Relaxed structures from a DFT study of Ir on Al's site in ScAl7N8 (Cm)

They can include metastable forms and reference structures, such as a clean host or a free molecule. Learned potentials proposed many of the starting structures, and made any amorphous part.

A periodic cell (Al27IrN32Sc4, charge +2), relaxed in r2SCAN with forces of up to 0.12 eV/Å left:
64
Lattice="-5.0116 6.3218 5.4805 5.0116 6.3218 -5.4805 -5.0257 6.3218 -5.484" pbc="T T T"
Al -0.013 11.064 -8.209
N -0.637 9.481 -7.41
Al -2.522 9.475 -7.319
Al -2.439 12.643 -7.287
N -0.536 12.643 -7.285
Ir -0.333 6.321 -5.476
N 1.844 6.321 -5.464
Al -5.023 9.468 -5.461
N -3.062 9.485 -5.464
Sc 0.02 9.532 -5.491
N 2.069 9.475 -5.473
N -2.987 12.643 -5.48
Al -5.023 15.817 -5.461
N -3.062 15.8 -5.465
N -5.606 7.935 -4.521
Al 2.529 7.896 -4.538
Al -2.534 7.968 -4.482
N -5.62 10.952 -4.495
Al -2.481 11.09 -4.543
N -0.597 11.16 -4.49
Al -2.481 14.195 -4.543
N -5.619 14.334 -4.495
N -5.605 17.35 -4.521
N -0.628 7.871 -4.416
Al -4.945 10.98 -2.779
Al -4.945 14.305 -2.778
N -3.112 4.727 -2.706
N 1.961 4.754 -2.713
Al -5.024 7.899 -2.729
N -3.112 7.916 -2.707
N 1.961 7.888 -2.713
N -3.067 11.04 -2.726
Al -0.003 11.082 -2.725
N -3.068 14.245 -2.726
Al 0.089 4.753 -2.646
Al 0.089 7.889 -2.647
N -5.563 12.642 -1.966
N -0.628 6.321 -1.948
N -5.648 9.482 -1.929
Al -7.486 12.643 -1.931
N -0.644 12.643 -1.876
Al -2.443 3.161 -1.816
N -0.533 3.165 -1.826
Al -2.524 6.321 -1.832
Al -7.533 9.489 -1.838
Al -2.443 9.48 -1.816
N -0.532 9.476 -1.826
Al -2.545 12.642 -1.828
Al -4.978 6.321 0.032
N -3.026 6.321 0.025
Sc -0.034 6.321 0.014
Sc -4.991 9.432 -0.01
N -2.942 9.489 0.007
Sc -9.881 12.643 -0.02
N -7.695 12.642 -0.004
Al -2.473 4.722 0.948
Al -2.473 7.92 0.948
Al -2.482 11.068 0.943
N -5.608 7.803 0.991
Al -7.545 10.995 0.999
N -5.639 11.092 1.065
N -3.102 4.749 2.759
Al -5.015 7.881 2.756
N -3.103 7.893 2.759

A periodic cell (Al27IrN32Sc4, charge +4), relaxed in r2SCAN with forces of up to 0.20 eV/Å left:
64
Lattice="-5.0116 6.3218 5.4805 5.0116 6.3218 -5.4805 -5.0257 6.3218 -5.484" pbc="T T T"
Al -0.016 11.07 -8.21
N -0.64 9.495 -7.402
Al -2.526 9.474 -7.321
Al -2.437 12.642 -7.298
N -0.534 12.643 -7.291
Al -2.526 15.812 -7.32
N 1.791 6.321 -5.451
Al -5.017 9.467 -5.47
N -3.049 9.478 -5.468
Sc -0.023 9.514 -5.475
N 2.029 9.482 -5.481
N -2.993 12.643 -5.494
Al -5.017 15.819 -5.47
N -3.05 15.808 -5.468
Al -2.491 11.09 -4.561
Al -2.491 14.197 -4.56
N -5.617 7.944 -4.524
Al -2.566 7.945 -4.502
Al 2.543 7.958 -4.527
N -5.629 10.95 -4.503
N -0.601 11.16 -4.49
N -5.629 14.336 -4.503
N -5.617 17.341 -4.524
N -0.63 7.763 -4.397
Al -4.954 10.928 -2.802
Al -4.954 14.358 -2.802
N -3.112 4.727 -2.724
N 1.954 4.755 -2.724
Al -5.028 7.894 -2.729
N -3.112 7.916 -2.725
N 1.954 7.887 -2.724
N -3.082 11.044 -2.729
Al -0.004 11.076 -2.729
N -3.082 14.241 -2.728
Al 0.09 4.746 -2.619
Al 0.09 7.896 -2.619
N -0.647 6.321 -1.967
N -5.652 9.469 -1.921
Al -7.54 12.643 -1.923
N -5.53 12.642 -1.905
Al -2.514 12.642 -1.906
N -0.646 12.643 -1.885
Al -2.458 3.17 -1.817
N -0.541 3.164 -1.831
Al -2.55 6.321 -1.845
Al -2.457 9.472 -1.817
N -0.54 9.478 -1.831
Al -4.985 6.321 0.024
N -3.026 6.321 0.012
Sc -0.045 6.321 0.013
Sc -5.035 9.45 0.005
N -2.982 9.481 -0.001
Sc -9.91 12.643 -0.015
N -7.729 12.643 -0.029
Ir -5.215 12.642 -0.041
Al -2.489 4.726 0.935
Al -2.489 7.915 0.934
N -5.613 7.804 0.99
Al -7.577 11.02 0.979
Al -2.469 11.005 0.954
N -5.642 11.2 1.083
N -3.092 4.75 2.755
Al -5.015 7.888 2.751
N -3.092 7.892 2.755

A periodic cell (Al27IrN32Sc4, charge +4, atomic moments summing to 1.6 μB), relaxed in r2SCAN with forces of up to 0.16 eV/Å left:
64
Lattice="-5.0116 6.3218 5.4805 5.0116 6.3218 -5.4805 -5.0257 6.3218 -5.484" pbc="T T T"
Al 0.004 11.074 -8.213
N -0.632 9.497 -7.417
Al -2.517 9.468 -7.325
Al -2.425 12.642 -7.291
N -0.523 12.642 -7.293
N 1.769 6.32 -5.476
Al -5.007 9.468 -5.47
N -3.035 9.477 -5.47
Sc -0.001 9.542 -5.497
N 2.054 9.474 -5.485
N -2.988 12.642 -5.494
Al -5.006 15.816 -5.47
N -3.034 15.807 -5.469
Al -2.476 11.093 -4.558
Al -2.475 14.191 -4.558
N -5.6 7.937 -4.528
Al -2.551 7.953 -4.496
Al 2.563 7.961 -4.511
N -5.619 10.945 -4.5
N -0.592 11.163 -4.491
N -5.619 14.338 -4.5
N -5.6 17.347 -4.528
N -0.592 7.802 -4.426
Al -4.938 10.941 -2.797
Al -4.937 14.343 -2.797
N -3.09 4.726 -2.721
N 1.962 4.755 -2.724
Al -5.008 7.887 -2.733
N -3.09 7.915 -2.721
N 1.961 7.886 -2.724
N -3.069 11.041 -2.734
Al 0.007 11.08 -2.732
N -3.068 14.243 -2.734
Al 0.097 4.749 -2.609
Al 0.097 7.891 -2.609
N -0.628 6.32 -1.955
N -5.643 9.465 -1.937
Al -7.509 12.642 -1.926
N -5.54 12.642 -1.908
Al -2.515 12.642 -1.907
N -0.642 12.642 -1.881
Al -2.438 3.16 -1.824
N -0.524 3.161 -1.831
Al -2.524 6.32 -1.835
Al -7.528 9.494 -1.843
Al -2.437 9.48 -1.825
N -0.524 9.479 -1.831
Al -4.972 6.32 0.025
N -3.019 6.32 0.015
Sc -0.033 6.32 0.016
Sc -5.013 9.421 -0.016
N -2.957 9.488 -0.004
Sc -9.885 12.642 -0.027
N -7.694 12.643 -0.015
Ir -5.231 12.642 -0.005
Al -2.475 4.728 0.942
Al -2.475 7.912 0.942
N -5.603 7.799 0.989
Al -7.562 11.011 0.985
Al -2.448 11.001 0.969
N -5.603 11.16 1.054
Al -5.004 7.882 2.748
N -3.087 4.751 2.756
N -3.087 7.888 2.756

A periodic cell (Al27IrN32Sc4, charge -2), relaxed in r2SCAN with forces of up to 0.17 eV/Å left:
64
Lattice="-5.0116 6.3218 5.4805 5.0116 6.3218 -5.4805 -5.0257 6.3218 -5.484" pbc="T T T"
Al 0.048 11.048 -8.171
N -0.626 9.486 -7.418
Al -2.499 9.474 -7.32
Al -2.429 12.642 -7.29
N -0.525 12.642 -7.292
N -3.183 6.321 -5.46
Sc -0.016 9.287 -5.473
N 2.064 9.444 -5.463
Al -4.948 9.451 -5.471
N -3.006 9.467 -5.467
N -2.905 12.643 -5.456
Al -4.949 15.834 -5.471
N -3.008 15.817 -5.466
N 2.506 6.32 -5.44
Sc -4.989 12.642 -5.36
N -5.609 10.901 -4.552
N -0.528 11.091 -4.554
N -5.609 14.384 -4.552
Al -2.548 7.823 -4.516
Al 2.619 7.908 -4.507
Al -2.404 11.051 -4.549
Al -2.405 14.234 -4.548
N -5.533 8.043 -4.433
N -5.534 17.241 -4.433
N -0.693 7.744 -4.33
Al -4.942 10.97 -2.815
N -3.043 11.018 -2.755
Al 0.046 11.073 -2.771
Al -4.943 14.313 -2.816
N -3.043 14.266 -2.753
N -3.074 4.736 -2.656
Al 0.042 4.79 -2.665
N 1.952 4.76 -2.701
Al -4.964 7.914 -2.691
N -3.074 7.904 -2.656
Al 0.042 7.85 -2.665
N 1.953 7.882 -2.7
N -5.612 12.642 -2.359
N -0.619 12.642 -2.065
N -5.637 9.476 -1.937
N -0.509 3.148 -1.818
Al -2.421 3.158 -1.802
Al -2.472 6.32 -1.787
N -0.585 6.32 -1.798
Al -7.51 9.489 -1.838
Al -2.421 9.483 -1.801
N -0.51 9.493 -1.82
Al -7.476 12.641 -1.788
Al -2.533 12.641 -1.822
Ir -5.365 12.642 -0.406
Al -4.96 6.32 0.028
N -2.948 9.517 0.018
Sc -5.027 9.675 0.009
Sc -0.24 12.641 -0.018
N -3.015 6.32 0.054
N -5.541 7.871 0.926
Al -2.461 4.701 0.952
Al -2.462 7.939 0.955
Al -7.56 11.139 0.964
Al -2.393 11.053 0.973
N -5.705 11.22 1.15
Al -4.966 7.89 2.709
N -3.075 4.73 2.757
N -3.075 7.909 2.76

A periodic cell (Al27IrN32Sc4, charge -4), relaxed in r2SCAN with forces of up to 0.24 eV/Å left:
64
Lattice="-5.0116 6.3218 5.4805 5.0116 6.3218 -5.4805 -5.0257 6.3218 -5.484" pbc="T T T"
Al 0.051 11.057 -8.183
N -0.647 9.517 -7.438
Al -2.508 9.467 -7.32
Al -2.444 12.644 -7.275
N -0.53 12.631 -7.284
Sc -0.011 9.275 -5.498
Al -4.944 9.436 -5.453
N 2.075 9.449 -5.459
N -3.011 9.467 -5.475
N -3.006 15.833 -5.474
Al -4.939 15.87 -5.48
N -3.165 6.341 -5.445
N 2.476 6.324 -5.408
N -2.926 12.648 -5.445
Sc -5.019 12.64 -5.246
N -0.532 11.103 -4.565
N -5.599 14.452 -4.577
Al -2.502 7.838 -4.517
Al 2.608 7.911 -4.497
N -5.6 10.848 -4.525
Al -2.409 11.046 -4.548
Al -2.403 14.248 -4.547
N -5.54 8.012 -4.445
N -5.544 17.272 -4.438
N -0.688 7.85 -4.316
N -3.039 10.992 -2.775
Al 0.025 11.088 -2.778
Al -4.963 14.323 -2.785
N -3.047 14.293 -2.764
N -3.068 4.746 -2.656
N 1.954 4.76 -2.687
Al -4.957 7.881 -2.711
Al 0.027 7.865 -2.663
N 1.938 7.876 -2.692
Al -4.98 11.009 -2.674
Al 0.044 4.778 -2.637
N -3.068 7.891 -2.647
N -5.675 12.696 -2.635
N -0.676 12.646 -2.067
N -5.669 9.39 -1.982
N -0.507 3.13 -1.791
Al -2.412 3.16 -1.801
Al -2.452 6.317 -1.772
N -0.569 6.324 -1.759
Al -7.512 9.489 -1.841
Al -2.415 9.488 -1.805
N -0.506 9.522 -1.808
Al -7.371 12.62 -1.77
Al -2.663 12.632 -1.789
Ir -5.22 12.443 -0.539
Sc -5.027 9.712 -0.06
Al -4.957 6.327 0.036
N -2.938 9.508 0.016
Sc -0.232 12.648 -0.044
N -3.001 6.319 0.07
N -5.544 7.87 0.921
Al -7.489 11.154 0.939
Al -2.436 4.692 0.979
Al -2.441 7.95 0.974
Al -2.414 11.051 0.974
N -5.674 11.144 1.198
Al -4.983 7.884 2.705
N -3.094 4.727 2.765
N -3.091 7.908 2.769

A periodic cell (Al27IrN32Sc4, charge -3, atomic moments summing to 0.8 μB), relaxed in r2SCAN with forces of up to 0.13 eV/Å left:
64
Lattice="-5.0116 6.3218 5.4805 5.0116 6.3218 -5.4805 -5.0257 6.3218 -5.484" pbc="T T T"
Al 0.049 11.056 -8.177
N -0.639 9.509 -7.437
Al -2.502 9.47 -7.321
Al -2.436 12.642 -7.285
N -0.528 12.642 -7.288
Sc -0.017 9.264 -5.494
Al -4.946 9.437 -5.469
N 2.067 9.445 -5.461
N -3.008 9.465 -5.47
N -2.913 12.642 -5.452
Al -4.946 15.847 -5.468
N -3.008 15.819 -5.47
N -3.179 6.32 -5.449
N 2.497 6.32 -5.427
Sc -5.001 12.642 -5.32
N -5.607 10.876 -4.558
N -0.53 11.092 -4.559
N -5.607 14.408 -4.558
Al -2.518 7.823 -4.521
Al 2.61 7.908 -4.504
Al -2.403 11.046 -4.546
Al -2.402 14.238 -4.546
N -5.539 8.03 -4.435
N -5.539 17.254 -4.434
N -0.687 7.796 -4.307
Al -4.959 10.976 -2.792
N -3.046 11.007 -2.759
Al 0.038 11.078 -2.775
Al -4.959 14.308 -2.791
N -3.046 14.278 -2.758
N -3.073 4.74 -2.652
Al 0.038 4.78 -2.658
N 1.95 4.759 -2.694
Al -4.962 7.906 -2.697
N -3.073 7.9 -2.652
Al 0.038 7.861 -2.658
N 1.95 7.882 -2.694
N -5.627 12.642 -2.48
N -0.646 12.642 -2.068
N -5.65 9.454 -1.957
N -0.507 3.133 -1.806
Al -2.417 3.156 -1.801
Al -2.465 6.32 -1.781
N -0.579 6.32 -1.784
Al -7.512 9.493 -1.84
Al -2.416 9.484 -1.801
N -0.506 9.507 -1.806
Al -7.419 12.642 -1.772
Al -2.584 12.642 -1.808
Ir -5.295 12.642 -0.452
Al -4.96 6.32 0.032
N -2.944 9.516 0.019
Sc -5.029 9.699 -0.014
Sc -0.239 12.642 -0.028
N -3.011 6.32 0.06
N -5.541 7.871 0.921
Al -2.456 4.696 0.961
Al -2.455 7.944 0.961
Al -7.529 11.139 0.96
Al -2.401 11.053 0.976
N -5.699 11.166 1.173
Al -4.973 7.885 2.706
N -3.081 4.733 2.763
N -3.081 7.906 2.763

A periodic cell (Al27IrN32Sc4, charge -1, atomic moments summing to 0.8 μB), relaxed in r2SCAN with forces of up to 0.15 eV/Å left:
64
Lattice="-5.0116 6.3218 5.4805 5.0116 6.3218 -5.4805 -5.0257 6.3218 -5.484" pbc="T T T"
Al -0.007 11.073 -8.204
N -0.648 9.505 -7.452
Al -2.514 9.473 -7.329
Al -2.443 12.642 -7.273
N -0.542 12.642 -7.28
Sc -0.025 9.34 -5.489
Al -4.999 9.415 -5.462
N 2.05 9.444 -5.478
N -3.036 9.45 -5.465
N -2.961 12.642 -5.456
N -3.036 15.834 -5.465
Al -4.999 15.869 -5.461
Sc -5.043 12.642 -5.341
Al -2.446 11.059 -4.551
Al -2.446 14.225 -4.551
N -5.601 7.898 -4.515
Al -2.435 7.918 -4.465
Al 2.514 7.864 -4.546
N -5.627 10.869 -4.54
N -0.57 11.12 -4.531
N -5.627 14.415 -4.54
N -5.601 17.387 -4.515
N -0.626 7.882 -4.248
Al -4.968 10.975 -2.797
Al 0.001 11.064 -2.761
Al -4.968 14.309 -2.797
N -3.112 4.74 -2.687
N 1.96 4.765 -2.692
Al -5.018 7.889 -2.723
N -3.112 7.9 -2.687
N 1.961 7.876 -2.692
N -3.06 11.026 -2.749
N -3.06 14.258 -2.749
Al 0.062 4.766 -2.6
Al 0.062 7.874 -2.6
N -5.59 12.642 -2.321
N -5.659 9.457 -1.972
Al -7.426 12.642 -1.978
N -0.629 12.642 -1.933
N -0.527 3.131 -1.79
Al -2.439 3.156 -1.809
Al -2.495 6.32 -1.798
N -0.606 6.32 -1.793
Al -7.525 9.489 -1.848
Al -2.438 9.485 -1.809
N -0.526 9.51 -1.79
Al -2.542 12.642 -1.84
Ir -5.308 12.642 -0.235
Sc -9.861 12.642 -0.06
N -7.698 12.642 -0.057
Al -4.977 6.32 0.032
N -3.024 6.32 0.048
N -2.962 9.518 0.003
Sc -5.036 9.622 -0.008
N -3.086 12.642 -0.025
Al -2.479 4.683 0.932
N -5.582 7.842 0.949
Al -2.479 7.957 0.932
Al -2.498 11.098 0.935
Al -7.447 11.044 1.015
N -5.638 11.08 1.232
N -3.108 4.735 2.74
Al -5.01 7.898 2.72
N -3.107 7.906 2.74

A periodic cell (Al27IrN32Sc4, charge -1, atomic moments summing to 2.4 μB), relaxed in r2SCAN with forces of up to 0.17 eV/Å left:
64
Lattice="-5.0116 6.3218 5.4805 5.0116 6.3218 -5.4805 -5.0257 6.3218 -5.484" pbc="T T T"
Al 0.032 11.038 -8.178
N -0.643 9.474 -7.413
Al -2.519 9.475 -7.322
Al -2.441 12.642 -7.311
N -0.536 12.642 -7.305
N 2.402 6.32 -5.47
Sc 0 9.375 -5.475
Al -4.978 9.479 -5.459
N -3.045 9.484 -5.476
N 2.086 9.468 -5.473
N -2.929 12.642 -5.481
Al -4.977 15.805 -5.458
N -3.045 15.8 -5.476
Sc -5.004 12.642 -5.441
Al -2.444 11.058 -4.555
Al -2.444 14.226 -4.555
Al -2.544 7.866 -4.527
Al 2.617 7.939 -4.517
N -5.543 8.024 -4.456
N -5.609 10.953 -4.517
N -0.566 11.122 -4.534
N -5.61 14.331 -4.517
N -5.543 17.26 -4.456
N -0.707 7.852 -4.37
Al -4.993 11.029 -2.758
Al 0.041 11.061 -2.772
Al -4.994 14.256 -2.758
N -3.09 4.727 -2.683
Al 0.023 4.764 -2.694
N 1.94 4.754 -2.726
Al -4.98 7.924 -2.698
N -3.089 7.914 -2.683
Al 0.023 7.876 -2.694
N 1.941 7.887 -2.726
N -3.07 11.046 -2.742
N -3.07 14.238 -2.742
N -5.635 12.642 -2.043
N -0.581 12.642 -2.026
N -0.611 6.32 -1.875
N -5.653 9.488 -1.933
Al -2.454 12.642 -1.89
N -0.52 3.142 -1.81
Al -2.431 3.154 -1.818
Al -2.498 6.32 -1.819
Al -7.529 9.488 -1.842
Al -2.43 9.486 -1.818
N -0.519 9.498 -1.81
Al -7.513 12.642 -1.838
Ir -4.754 12.642 -0.074
Al -4.982 6.32 0.02
N -3.031 6.32 0.027
N -2.925 9.494 0.007
Sc -5.011 9.588 0.006
N -8.055 12.642 -0.019
Sc -0.126 12.642 -0.021
Al -2.463 4.721 0.937
N -5.578 7.84 0.946
Al -2.463 7.919 0.937
Al -2.395 11.023 0.964
Al -7.556 11.097 0.954
N -5.718 11.11 1.11
N -3.08 4.735 2.74
Al -4.971 7.901 2.709
N -3.08 7.905 2.74

A periodic cell (Al27IrN32Sc4, charge +1, atomic moments summing to 0.8 μB), relaxed in r2SCAN with forces of up to 0.11 eV/Å left:
64
Lattice="-5.0116 6.3218 5.4805 5.0116 6.3218 -5.4805 -5.0257 6.3218 -5.484" pbc="T T T"
Al -0.015 11.065 -8.202
N -0.638 9.48 -7.414
Al -2.52 9.473 -7.321
Al -2.441 12.643 -7.281
N -0.54 12.643 -7.28
Al -5.015 9.446 -5.462
N -3.049 9.469 -5.46
Sc -0.007 9.465 -5.472
N 2.05 9.462 -5.474
N -2.976 12.643 -5.47
Al -5.015 15.839 -5.462
N -3.049 15.816 -5.46
Sc -5.053 12.643 -5.423
N -5.61 7.922 -4.516
Al -2.495 7.944 -4.47
Al 2.518 7.883 -4.539
N -5.627 10.918 -4.517
Al -2.472 11.079 -4.544
N -0.59 11.147 -4.501
Al -2.472 14.207 -4.544
N -5.627 14.367 -4.517
N -5.61 17.363 -4.516
N -0.627 7.849 -4.337
Al -4.953 10.982 -2.799
Al -4.953 14.303 -2.799
N -3.118 4.733 -2.697
N 1.959 4.758 -2.702
Al -5.026 7.899 -2.722
N -3.117 7.909 -2.697
N 1.959 7.884 -2.702
N -3.067 11.036 -2.734
Al -0.002 11.075 -2.733
N -3.067 14.25 -2.734
Al 0.073 4.764 -2.627
Al 0.073 7.877 -2.627
N -5.57 12.643 -2.102
Al -7.467 12.643 -1.954
N -0.626 6.321 -1.878
N -5.648 9.484 -1.934
N -0.637 12.643 -1.894
Al -2.448 3.161 -1.812
N -0.535 3.155 -1.814
Al -2.518 6.321 -1.814
Al -7.531 9.491 -1.84
Al -2.448 9.481 -1.812
N -0.534 9.486 -1.814
Al -2.541 12.643 -1.835
Ir -5.329 12.643 -0.092
Al -4.978 6.321 0.033
N -3.029 6.321 0.038
Sc -5.018 9.499 0.008
N -2.962 9.502 0.006
Sc -9.875 12.643 -0.029
N -7.697 12.643 -0.03
N -3.141 12.643 -0.008
Al -2.481 4.706 0.941
Al -2.481 7.936 0.941
Al -2.494 11.08 0.941
N -5.601 7.817 0.979
Al -7.507 11.02 1.011
N -5.639 11.115 1.143
Al -5.014 7.888 2.747
N -3.106 4.743 2.751
N -3.106 7.899 2.751

A periodic cell (Al27IrN32Sc4, charge +3, atomic moments summing to 0.8 μB), relaxed in r2SCAN with forces of up to 0.15 eV/Å left:
64
Lattice="-5.0116 6.3218 5.4805 5.0116 6.3218 -5.4805 -5.0257 6.3218 -5.484" pbc="T T T"
Al -0.01 11.07 -8.206
N -0.634 9.489 -7.401
Al -2.52 9.475 -7.318
Al -2.434 12.643 -7.287
N -0.533 12.643 -7.285
N 1.81 6.321 -5.457
Al -5.017 9.466 -5.463
N -3.051 9.481 -5.463
Sc 0.001 9.524 -5.478
N 2.051 9.478 -5.477
N -2.99 12.643 -5.483
Al -5.016 15.819 -5.463
N -3.051 15.805 -5.463
N -5.61 7.937 -4.521
Al 2.537 7.927 -4.529
Al -2.544 7.957 -4.489
N -5.623 10.949 -4.497
Al -2.482 11.092 -4.548
N -0.596 11.16 -4.487
Al -2.481 14.194 -4.548
N -5.622 14.336 -4.497
N -5.61 17.349 -4.521
N -0.622 7.807 -4.406
Al -4.945 10.946 -2.791
Al -4.945 14.339 -2.791
N -3.107 4.728 -2.715
N 1.962 4.754 -2.715
Al -5.022 7.894 -2.726
N -3.107 7.914 -2.715
N 1.962 7.888 -2.715
N -3.073 11.043 -2.724
Al -0.001 11.08 -2.725
N -3.073 14.242 -2.724
Al 0.095 4.752 -2.626
Al 0.095 7.889 -2.626
N -0.632 6.321 -1.951
N -5.645 9.474 -1.921
Al -7.514 12.643 -1.929
N -5.545 12.643 -1.935
Al -2.529 12.643 -1.86
N -0.644 12.643 -1.874
Al -2.448 3.166 -1.816
N -0.533 3.165 -1.827
Al -2.531 6.321 -1.833
Al -7.531 9.489 -1.837
Al -2.447 9.476 -1.816
N -0.532 9.477 -1.827
Al -4.977 6.321 0.03
N -3.024 6.321 0.023
Sc -0.038 6.321 0.016
Sc -5.01 9.44 0.003
N -2.96 9.486 0.004
Sc -9.888 12.643 -0.015
N -7.7 12.643 -0.019
Ir -5.278 12.643 -0.031
Al -2.479 4.724 0.943
Al -2.479 7.918 0.942
N -5.607 7.804 0.993
Al -7.555 11.007 0.992
Al -2.474 11.037 0.951
N -5.634 11.157 1.074
N -3.095 4.749 2.759
Al -5.013 7.884 2.755
N -3.095 7.892 2.759

A periodic cell (Al27IrN32Sc4), relaxed in r2SCAN with forces of up to 0.17 eV/Å left:
64
Lattice="-5.0116 6.3218 5.4805 5.0116 6.3218 -5.4805 -5.0257 6.3218 -5.484" pbc="T T T"
Al 0.058 10.943 -8.235
N -0.64 9.427 -7.433
Al -2.511 9.469 -7.34
Al -2.473 12.553 -7.262
N -0.551 12.325 -7.109
N -2.95 6.331 -5.481
Al 0.032 6.318 -5.471
N 1.99 6.345 -5.454
N -3.004 9.511 -5.473
Sc -0.052 9.52 -5.488
N 2.02 9.523 -5.493
Al -4.948 9.59 -5.499
N -2.975 12.648 -5.461
Al -4.991 15.818 -5.458
N -3.032 15.804 -5.482
Sc -5.027 6.396 -5.385
Al 2.529 7.967 -4.566
N -5.642 8.181 -4.578
N -0.576 7.814 -4.499
Al -2.471 7.898 -4.547
N -5.593 11.058 -4.545
Al -2.459 11.098 -4.518
Al -2.464 14.211 -4.533
N -5.606 14.34 -4.495
N -5.613 17.292 -4.496
N -0.595 11.156 -4.413
Al 0.019 4.741 -2.785
Al -4.961 11.125 -2.8
N -3.059 4.707 -2.749
N 1.924 4.731 -2.737
N -3.083 7.888 -2.721
Al 0.051 7.873 -2.748
N 2.026 7.86 -2.709
N -3.065 11.066 -2.716
Al 0.021 11.096 -2.678
Al -4.978 14.224 -2.743
N -3.069 14.234 -2.722
Ir -5.208 7.714 -2.601
N -5.707 9.645 -2.057
N -0.63 6.311 -1.99
Al -7.559 9.525 -1.862
N -0.604 12.661 -1.864
Al -2.434 3.16 -1.825
N -0.523 3.18 -1.837
Al -2.521 6.299 -1.845
Al -2.45 9.484 -1.827
N -0.516 9.461 -1.821
Al -7.464 12.654 -1.828
N -5.543 12.658 -1.831
Al -2.486 12.653 -1.822
Sc -5.033 9.42 -0.117
N -3.01 6.331 0.023
Sc -0.017 6.381 -0.048
N -2.957 9.488 -0.013
Al -4.939 6.292 0.128
Al -2.452 4.743 0.945
Al -2.461 7.932 0.944
Al -2.474 11.05 0.934
Al -7.458 11.074 0.92
N -5.574 11.117 0.925
N -5.599 7.804 1.014
N -3.095 4.781 2.751
Al -4.983 7.894 2.766
N -3.079 7.888 2.752

A periodic cell (Al27IrN32Sc4, atomic moments summing to 1.6 μB), relaxed in r2SCAN with forces of up to 0.20 eV/Å left:
64
Lattice="-5.0116 6.3218 5.4805 5.0116 6.3218 -5.4805 -5.0257 6.3218 -5.484" pbc="T T T"
Al 0.046 10.973 -8.232
N -0.642 9.444 -7.431
Al -2.516 9.474 -7.339
Al -2.457 12.583 -7.278
Al -2.562 15.853 -7.316
N -0.55 12.391 -7.165
Al 0.021 6.317 -5.469
N 1.972 6.327 -5.464
Al -4.961 9.547 -5.503
N -3.018 9.496 -5.472
Sc -0.042 9.507 -5.491
N 2.026 9.511 -5.493
N -2.977 12.645 -5.471
Al -5 15.809 -5.451
N -3.05 15.804 -5.465
Sc -5.015 6.347 -5.434
Al -2.458 7.889 -4.559
Al 2.519 7.939 -4.579
N -5.656 8.085 -4.642
N -0.569 7.814 -4.494
N -5.6 11.006 -4.518
Al -2.468 11.089 -4.527
Al -2.472 14.208 -4.536
N -5.607 14.324 -4.494
N -5.617 17.287 -4.492
N -0.6 11.151 -4.445
Al 0.023 4.754 -2.766
Al -4.969 11.121 -2.768
N -3.066 4.714 -2.742
N 1.926 4.743 -2.732
N -3.024 7.898 -2.722
Al 0.057 7.879 -2.741
N 2.021 7.879 -2.716
N -3.073 11.058 -2.719
Al 0.018 11.092 -2.706
Al -4.98 14.236 -2.741
N -3.073 14.236 -2.723
Ir -5.102 7.835 -2.641
N -0.621 6.322 -1.966
N -5.72 9.679 -1.934
N -0.619 12.65 -1.899
Al -2.437 3.161 -1.827
N -0.525 3.181 -1.845
Al -2.509 6.292 -1.836
Al -2.432 9.496 -1.816
N -0.507 9.469 -1.821
Al -7.461 12.655 -1.835
N -5.545 12.673 -1.833
Al -2.497 12.651 -1.83
N -3.017 6.325 0.022
Sc -0.02 6.348 -0.022
Sc -5.016 9.448 -0.048
N -2.941 9.485 -0.004
N -7.949 12.647 -0.008
Al -4.959 6.3 0.09
Al -2.461 4.731 0.946
Al -2.46 7.922 0.946
Al -7.464 11.074 0.929
Al -2.471 11.053 0.941
N -5.608 7.797 1.002
N -5.586 11.138 0.956
N -3.098 4.779 2.749
Al -4.99 7.887 2.759
N -3.084 7.891 2.751

A periodic cell (Al27IrN32Sc4, charge +2), relaxed in r2SCAN with forces of up to 0.15 eV/Å left:
64
Lattice="-5.0116 6.3218 5.4805 5.0116 6.3218 -5.4805 -5.0257 6.3218 -5.484" pbc="T T T"
Al 0.058 10.97 -8.24
N -0.643 9.474 -7.418
Al -2.521 9.473 -7.334
Al -2.504 12.59 -7.273
Al -2.628 15.842 -7.295
N -0.539 12.544 -7.239
Al 0.013 6.317 -5.451
N 1.969 6.318 -5.464
N -3.021 9.487 -5.465
Sc -0.036 9.489 -5.482
N 2.043 9.486 -5.479
Al -4.934 9.553 -5.503
N -2.979 12.643 -5.469
N -3.05 15.808 -5.455
Al -5.006 15.8 -5.442
Al -2.467 7.885 -4.566
Al 2.455 7.912 -4.577
N -5.647 8.037 -4.56
N -0.587 7.807 -4.477
N -5.602 10.964 -4.487
Al -2.467 11.086 -4.533
N -0.595 11.159 -4.483
Al -2.48 14.209 -4.53
N -5.609 14.324 -4.479
N -5.609 17.306 -4.494
Al -4.942 11.126 -2.764
N -3.073 4.714 -2.724
N 1.922 4.746 -2.72
Al 0.013 4.758 -2.731
Ir -5.209 7.912 -2.719
N -3.131 7.9 -2.719
Al 0.034 7.875 -2.726
N 2.016 7.88 -2.715
N -3.068 11.049 -2.719
Al 0.013 11.084 -2.732
Al -4.982 14.24 -2.728
N -3.079 14.235 -2.72
N -0.641 6.329 -1.941
N -5.704 9.567 -1.935
N -0.63 12.645 -1.932
Al -2.44 3.149 -1.82
N -0.525 3.161 -1.815
Al -2.522 6.283 -1.816
Al -2.435 9.507 -1.802
N -0.515 9.471 -1.821
N -5.546 12.645 -1.817
Al -7.463 12.65 -1.833
Al -2.51 12.65 -1.837
N -3.016 6.319 0.035
Sc -0.034 6.338 0.006
Sc -5.003 9.496 0.039
N -2.947 9.486 0.009
N -7.967 12.64 -0.004
Sc 0.015 12.619 -0.029
Al -4.936 6.315 0.111
Al -7.481 11.075 0.948
Al -2.463 4.716 0.955
N -5.6 7.82 0.988
Al -2.459 7.92 0.961
Al -2.47 11.056 0.953
N -5.602 11.151 0.991
N -3.091 4.764 2.759
Al -4.983 7.888 2.755
N -3.081 7.887 2.761
